Calculated properties

r²SCAN run on ErNi4Au (space group F-43m) finished: plasma frequency = 3.17 eV, rms Fermi velocity = 2.38 ×10⁵ m/s, resistivity times mean free path = 15.0 ×10⁻¹⁶ Ω m², spin polarisation of current = -7 %
r²SCAN run on U₃Ir₃Sb₄ (space group I-43d) finished: plasma frequency = 1.19 eV, rms Fermi velocity = 1.13 ×10⁵ m/s, resistivity times mean free path = 45.7 ×10⁻¹⁶ Ω m², spin polarisation of current = -52 %
r²SCAN run on Zr₄CoBi₂ (space group I4/mcm) finished: plasma frequency = 1.88 eV, rms Fermi velocity = 2.72 ×10⁵ m/s, resistivity times mean free path = 39.8 ×10⁻¹⁶ Ω m², lowest plasma frequency = 1.40 eV, highest plasma frequency = 2.58 eV, resistivity times mean free path along best axis = 18.9 ×10⁻¹⁶ Ω m²
r²SCAN run on Zn₂InGa₉ (space group I4₁/amd) finished: plasma frequency = 5.69 eV, rms Fermi velocity = 8.48 ×10⁵ m/s, resistivity times mean free path = 13.9 ×10⁻¹⁶ Ω m², lowest plasma frequency = 5.50 eV, highest plasma frequency = 6.05 eV, resistivity times mean free path along best axis = 12.7 ×10⁻¹⁶ Ω m²
r²SCAN run on MgNiZn₄ (space group Pmma) finished: plasma frequency = 5.83 eV, rms Fermi velocity = 7.31 ×10⁵ m/s, resistivity times mean free path = 11.6 ×10⁻¹⁶ Ω m², lowest plasma frequency = 5.39 eV, highest plasma frequency = 6.11 eV, resistivity times mean free path along best axis = 10.6 ×10⁻¹⁶ Ω m²
r²SCAN run on Hf₂MoAg (space group P4/mmm) finished: plasma frequency = 4.76 eV, rms Fermi velocity = 4.75 ×10⁵ m/s, resistivity times mean free path = 10.9 ×10⁻¹⁶ Ω m², lowest plasma frequency = 4.60 eV, highest plasma frequency = 5.05 eV, resistivity times mean free path along best axis = 10.2 ×10⁻¹⁶ Ω m²
r²SCAN run on Y₅Cr₂C₇ (space group Cmmm) finished: plasma frequency = 2.34 eV, rms Fermi velocity = 3.18 ×10⁵ m/s, resistivity times mean free path = 31.6 ×10⁻¹⁶ Ω m², lowest plasma frequency = 0.51 eV, highest plasma frequency = 3.16 eV, resistivity times mean free path along best axis = 18.5 ×10⁻¹⁶ Ω m²
r²SCAN run on ScRuRhGe (space group F-43m) finished: plasma frequency = 1.81 eV, rms Fermi velocity = 4.02 ×10⁵ m/s, resistivity times mean free path = 71.8 ×10⁻¹⁶ Ω m²
r²SCAN run on SrLaGe₄ (space group I-4m2) finished: plasma frequency = 3.55 eV, rms Fermi velocity = 6.03 ×10⁵ m/s, resistivity times mean free path = 25.1 ×10⁻¹⁶ Ω m², lowest plasma frequency = 3.02 eV, highest plasma frequency = 3.78 eV, resistivity times mean free path along best axis = 23.5 ×10⁻¹⁶ Ω m²
r2SCAN+rVV10 run on SrCaNi₃ (space group P3m1) finished: plasma frequency = 3.30 eV, rms Fermi velocity = 3.88 ×10⁵ m/s, resistivity times mean free path = 19.5 ×10⁻¹⁶ Ω m², lowest plasma frequency = 2.69 eV, highest plasma frequency = 3.56 eV, resistivity times mean free path along best axis = 16.0 ×10⁻¹⁶ Ω m²
r2SCAN+rVV10 run on Cu3Bi (space group P-3m1) finished: plasma frequency = 6.18 eV, rms Fermi velocity = 7.79 ×10⁵ m/s, resistivity times mean free path = 10.4 ×10⁻¹⁶ Ω m², lowest plasma frequency = 5.66 eV, highest plasma frequency = 6.42 eV, resistivity times mean free path along best axis = 9.88 ×10⁻¹⁶ Ω m²
r²SCAN run on Y3Sc2Mg3 (space group Immm) finished: plasma frequency = 2.01 eV, rms Fermi velocity = 1.93 ×10⁵ m/s, resistivity times mean free path = 26.1 ×10⁻¹⁶ Ω m², lowest plasma frequency = 1.65 eV, highest plasma frequency = 2.28 eV, resistivity times mean free path along best axis = 21.6 ×10⁻¹⁶ Ω m²
r²SCAN run on La₄AgGa₃ (space group P4/mmm) finished: plasma frequency = 2.68 eV, rms Fermi velocity = 3.31 ×10⁵ m/s, resistivity times mean free path = 27.2 ×10⁻¹⁶ Ω m², lowest plasma frequency = 2.51 eV, highest plasma frequency = 2.98 eV, resistivity times mean free path along best axis = 23.7 ×10⁻¹⁶ Ω m²
r²SCAN run on Mn₂ZnIn (space group P4/mmm) finished: plasma frequency = 2.68 eV, rms Fermi velocity = 3.33 ×10⁵ m/s, resistivity times mean free path = 25.2 ×10⁻¹⁶ Ω m², lowest plasma frequency = 2.24 eV, highest plasma frequency = 3.40 eV, resistivity times mean free path along best axis = 15.5 ×10⁻¹⁶ Ω m²
r²SCAN run on Mg₃Zr₁₂Ti (space group P4/mmm) finished: plasma frequency = 2.43 eV, rms Fermi velocity = 2.15 ×10⁵ m/s, resistivity times mean free path = 19.3 ×10⁻¹⁶ Ω m², lowest plasma frequency = 2.07 eV, highest plasma frequency = 2.59 eV, resistivity times mean free path along best axis = 16.6 ×10⁻¹⁶ Ω m²
r²SCAN run on ScCo₈ (space group I4/mmm) finished: plasma frequency = 4.28 eV, rms Fermi velocity = 4.15 ×10⁵ m/s, resistivity times mean free path = 14.5 ×10⁻¹⁶ Ω m², lowest plasma frequency = 4.10 eV, highest plasma frequency = 4.63 eV, resistivity times mean free path along best axis = 10.8 ×10⁻¹⁶ Ω m²